Calculated properties

When K on Ba's site in Ba2InSbO6 (space group Fm-3m) is calculated with r²SCAN with HSE06 band edges (remark: further charges may be stable), the transition level above valence band (0/-1) is 0.57 eV and the transition level below conduction band (0/-1) is 2.04 eV.
When a B vacancy in CaSiB₂O₆ (space group R3̄, #148) is calculated with r²SCAN with HSE06 band edges, the transition level above valence band (+3/+2) is 0.11 eV, the transition level below conduction band (+3/+2) is 7.74 eV, the transition level above valence band (+2/+1) is 1.30 eV, the transition level below conduction band (+2/+1) is 6.55 eV, the transition level above valence band (+1/-1) is 2.99 eV and the transition level below conduction band (+1/-1) is 4.86 eV.
We ran DD-RSH-CAM on Sn at the In position in AlInCu₂Te₄ (space group I4̄, #82) and found that its transition level above valence band (+1/0) is 1.01 eV, its transition level below conduction band (+1/0) is 0.90 eV, its transition level above valence band (0/-1) is 1.37 eV and its transition level below conduction band (0/-1) is 0.54 eV.
We ran DD-RSH-CAM on O vacancy in In2Ti2O7 (space group C2/m) (site 2c at 0 0 0.5) (remark: further charges may be stable) and found that its transition level above valence band (+2/0) is 4.85 eV and its transition level below conduction band (+2/0) is 1.30 eV.
When interstitial H in GaSe (space group C2/m, #12) is calculated with r²SCAN+rVV10 with HSE06 band edges, the transition level above valence band (+1/-1) is 1.30 eV and the transition level below conduction band (+1/-1) is 0.86 eV.
We ran r²SCAN with HSE06 band edges on As vacancy in MgSiAsP (space group I212121) and found that its transition level above valence band (+3/+2) is 0.12 eV, its transition level below conduction band (+3/+2) is 1.77 eV, its transition level above valence band (+2/+1) is 0.15 eV, its transition level below conduction band (+2/+1) is 1.74 eV, its transition level above valence band (+1/0) is 0.88 eV and its transition level below conduction band (+1/0) is 1.01 eV.
When Se vacancy in Tl2GeSe3 (space group P-1) (site 2i at 0.24 0.78 0.08) is calculated with r²SCAN+rVV10 with HSE06 band edges (remark: further charges may be stable; From another starting structure this defect rearranged the whole cell, so a lower form exists, its energies are upper limits, and its levels may be wrong), the transition level above valence band (+2/0) is 0.04 eV and the transition level below conduction band (+2/0) is 1.55 eV.
We ran r²SCAN with HSE06 band edges on an Ag self-interstitial in Ag₅PO₄Se (space group P4/nmm, #129) and found that its transition level above valence band (+1/0) is 1.33 eV and its transition level below conduction band (+1/0) is 0.02 eV.
When C on O's site in CaS3O10 (space group P21/c) (site 4e at 0.18 0.65 0.35) is calculated with HSE06, the transition level above valence band (+2/+1) is 1.17 eV, the transition level below conduction band (+2/+1) is 6.11 eV, the transition level above valence band (+1/0) is 2.65 eV and the transition level below conduction band (+1/0) is 4.63 eV.
When Co on Ge's site in Ag4HgGe2S7 (space group Cc) (site 4a at 0.35 0.33 0.78) is calculated with r²SCAN with HSE06 band edges, the transition level above valence band (-1/-2) is 1.12 eV and the transition level below conduction band (-1/-2) is 0.51 eV.
When an O vacancy in baddeleyite-type HfO₂ (site 4e at 0.43 0.17 0.66) is calculated with DD-RSH-CAM (remark: further charges may be stable), the transition level above valence band (+2/+1) is 4.38 eV, the transition level below conduction band (+2/+1) is 2.48 eV, the transition level above valence band (+1/0) is 4.87 eV, the transition level below conduction band (+1/0) is 2.00 eV, the transition level above valence band (0/-1) is 6.15 eV and the transition level below conduction band (0/-1) is 0.72 eV.
We ran r²SCAN+rVV10 with HSE06 band edges on O on I's site in TmOI (space group P4/nmm) (remark: 4f levels left out) and found that its transition level above valence band (+1/-1) is 1.11 eV and its transition level below conduction band (+1/-1) is 3.16 eV.
When Tm on the U site in UTm₆O₁₂ (space group R3̄, #148) is calculated with HSE06 (remark: further charges may be stable; 4f levels left out), the transition level above valence band (-1/-3) is 1.37 eV and the transition level below conduction band (-1/-3) is 2.35 eV.
When N at the O position in PdSeO₃ (space group C2/m, #12) (site 4i at 0.11 0 0.87) is calculated with HSE06, the transition level above valence band (0/-1) is 1.82 eV and the transition level below conduction band (0/-1) is 0.37 eV.
We ran r²SCAN with HSE06 band edges on a Li vacancy in TiLiF₅ (space group C2/c, #15) (remark: further charges may be stable) and found that its transition level above valence band (+1/-1) is 1.50 eV and its transition level below conduction band (+1/-1) is 4.87 eV.
When a F self-interstitial in SnBaF₆ (space group R3̄, #148) is calculated with HSE06, the transition level above valence band (+1/0) is 1.47 eV, the transition level below conduction band (+1/0) is 6.37 eV, the transition level above valence band (0/-1) is 2.69 eV and the transition level below conduction band (0/-1) is 5.16 eV.
We ran HSE06 on C on N's site in YAl3N4 (space group Cm) (site 2a at 0.57 0 0.27) and found that its transition level above valence band (+3/+2) is 1.34 eV, its transition level below conduction band (+3/+2) is 2.39 eV, its transition level above valence band (0/-1) is 2.12 eV and its transition level below conduction band (0/-1) is 1.62 eV.
We ran r2SCAN on B at the Ga position next to an As vacancy in GaAs (remark: the host may rearrange around B_Ga–v_As(-1); B_Ga–v_As can rearrange into a lower defect) and found that its transition level above valence band (+1/-1) is 0.72 eV.
When In at the Cd position in CdAg₂GeTe₂Se₂ (space group C2, #5) is calculated with DD-RSH-CAM, the transition level above valence band (+1/0) is 1.00 eV and the transition level below conduction band (+1/0) is 0.01 eV.
When F on O's site in Ca3WO6 (space group R-3) (site 18f at 0.03 0.19 0.4) is calculated with r²SCAN with HSE06 band edges (remark: further charges may be stable), the transition level above valence band (+1/0) is 3.63 eV and the transition level below conduction band (+1/0) is 1.24 eV.
When Sn at the In position in InTaP₂O₁₂S (space group Cc, #9) is calculated with r²SCAN with HSE06 band edges, the transition level above valence band (+1/0) is 3.59 eV and the transition level below conduction band (+1/0) is 1.46 eV.
When an O self-interstitial in GaI₃O₉ (space group P6₃, #173) is calculated with r²SCAN with HSE06 band edges, the transition level above valence band (+2/+1) is 1.34 eV, the transition level below conduction band (+2/+1) is 3.57 eV, the transition level above valence band (+1/0) is 1.81 eV, the transition level below conduction band (+1/0) is 3.10 eV, the transition level above valence band (0/-2) is 2.58 eV and the transition level below conduction band (0/-2) is 2.32 eV.
We ran r²SCAN+rVV10 with HSE06 band edges on a Bi vacancy in In₃BiS₄ (space group Cc, #9) (remark: further charges may be stable) and found that its transition level above valence band (+1/-1) is 0.99 eV and its transition level below conduction band (+1/-1) is 0.21 eV.
When F at the O position in orthorhombic Ba₂SiO₄ (space group Pnma, #62) (site 4c at 0.19 0.25 0.43) is calculated with HSE06, the transition level above valence band (+1/-1) is 4.84 eV and the transition level below conduction band (+1/-1) is 1.59 eV.